First-principles data

Within PET-OMAD-S (machine-learned potential), CdSnPAs (I212121) (-1% biaxial strain in the (100) plane) is found to have a strain energy per atom of 1.246 meV per atom and a mean in-plane stress σ∥ (positive = tensile) of -0.764 GPa.
Within DFT (PBEsol), orthorhombic VWN2 (Pmm2, No. 25) is found to have a minimum optical phonon frequency ω_min at the Γ point (imaginary modes negative) of 217.8 cm-1.